Formula  Space group  System  Theory  Remark  Result
AlMn3Ni4  Im-3m  neutral Mn_Ni, 32-atom host supercell  PBEsol  doubtful  DOS near E_F (about ±0.4 eV) 0.856 states/eV per atom; spin polarisation of the electronic states near the Fermi level -25.18 %; net spin magnetisation per cell 47.85 μ_B; largest atomic spin magnetic moment 3.316 μ_B
Ru2CaSrO6  Amm2  neutral V_O (site 2 of 4), 30-atom host supercell  PBEsol  -  DOS near E_F (about ±0.4 eV) 0.660 states/eV per atom
SiC  P6_3/mmc  -  PBEsol  -  DOS near E_F (about ±0.4 eV) 0.098 states/eV per atom
SnNbTe4  P2/m  In_Sn, sublattice concentration 1/4  PBE+D3(BJ)  -  DOS near E_F (about ±0.4 eV) 0.527 states/eV per atom
SnInMg2  Cmmm  -  r²SCAN+SOC  doubtful: the k-mesh, or the interpolation on it, may be too coarse  DOS near E_F (about ±0.4 eV) 0.343 states/eV per atom
Mn2Ta Laves phase  -  -  r²SCAN  -  DOS near E_F (about ±0.4 eV) 1.346 states/eV per atom
NiZr6Te2  P-62m  -  PBEsol  -  DOS near E_F (about ±0.4 eV) 0.756 states/eV per atom
NbRuO4  Cmmm  Cl_O (next to 2 Nb and 1 Ru), sublattice concentration 1/16  PBE  -  DOS near E_F (about ±0.4 eV) 0.559 states/eV per atom
Si2CGe  Pmm2  P_Si (next to 4 Ge), 6.25% P substitution  revTPSS  -  DOS near E_F (about ±0.4 eV) 0.164 states/eV per atom
quaternary Heusler CoFeVSi  -  -  PBEsol  -  DOS near E_F (about ±0.4 eV) 0.689 states/eV per atom; spin polarisation of the electronic states near the Fermi level 60.03 %; largest atomic spin magnetic moment 1.048 μ_B
FeLiP  P4/nmm  Mo_Fe, sublattice concentration 1/8  vdW-DF  -  DOS near E_F (about ±0.4 eV) 0.549 states/eV per atom; spin polarisation of the electronic states near the Fermi level -16.07 %; net spin magnetisation per cell 2.457 μ_B; largest atomic spin magnetic moment 0.603 μ_B
HfZr2CN2  P3m1  P substituting for C, 25% P  PBE  -  DOS near E_F (about ±0.4 eV) 0.302 states/eV per atom
RuRe  R-3m  neutral Ru_Re, 32-atom host supercell  PBEsol  -  DOS near E_F (about ±0.4 eV) 0.960 states/eV per atom
Ni5Pd2IrSi8  Pm  -  PBE  -  DOS near E_F (about ±0.4 eV) 0.307 states/eV per atom
hP12-WB2  -  P_B (site 2 of 3), sublattice concentration 1/32  PBE  -  DOS near E_F (about ±0.4 eV) 0.300 states/eV per atom
MoW2NbS8  Pmm2  neutral S_W (site 1 of 2), 24-atom host supercell  LDA  -  DOS near E_F (about ±0.4 eV) 0.189 states/eV per atom
VNbTaN3  P3m1  neutral Ta_V, 24-atom host supercell  LDA  -  DOS near E_F (about ±0.4 eV) 0.138 states/eV per atom
WCr2P3  P-6m2  neutral W-on-Cr antisite, 24-atom cell  PBEsol  -  DOS near E_F (about ±0.4 eV) 0.525 states/eV per atom
FeMnCa2Si2  P-4m2  Ni_Fe, sublattice concentration 1/4  PBE  -  DOS near E_F (about ±0.4 eV) 0.652 states/eV per atom; spin polarisation of the electronic states near the Fermi level -15.19 %; net spin magnetisation per cell 11.04 μ_B; largest atomic spin magnetic moment 2.225 μ_B
GaTi2  P6_3/mmc  neutral V_Ti (11-fold site), 36-atom host supercell  LDA  -  DOS near E_F (about ±0.4 eV) 1.101 states/eV per atom
IrTiSi2  P2_1/m  -  PBEsol  -  DOS near E_F (about ±0.4 eV) 0.558 states/eV per atom
Li2FeCl4  Cmmm  neutral Fe-on-Li antisite, 28-atom cell  PBEsol  -  DOS near E_F (about ±0.4 eV) 0.440 states/eV per atom; spin polarisation of the electronic states near the Fermi level -99.99 %; net spin magnetisation per cell 19 μ_B; largest atomic spin magnetic moment 3.325 μ_B
Cu  Fm-3m  Hf substituting for Cu, 1 in 27  r²SCAN  -  DOS near E_F (about ±0.4 eV) 0.322 states/eV per atom
V2ScN2Br  P-6m2  -  r²SCAN  -  DOS near E_F (about ±0.4 eV) 0.756 states/eV per atom